DFT results

Compound	Space group	Case	Functional	Result
HgZn2Se3	Cc	(010) surface, ending in HgZnSe over Se	r2SCAN+rVV10	tensile surface stress averaged over directions 0.2 N/m
LaVxPd1−xO3 (x = 0.5)	Pnma, no. 62	random mixed crystal	r2SCAN+U	mean sizes of spin moments in atomic spheres (V) 0.73 μB
C15H16AgN3O3S	P-1, no. 2	(100) surface, terminated by H (out of CH3S), with a half-occupied layer of H, C, a half-occupied layer of H, CH2S (out of CH3S) and C beneath, from the bulk band edges	r2SCAN+rVV10	ionization energy 5.03 eV
TlRuBr6	C2/m, no. 12	-	r2SCAN+rVV10	exfoliation energy 15.7 meV/Å²; exfoliation energy 82 meV/atom; layer ionisation energy 6.09 eV; layer electron affinity 5.59 eV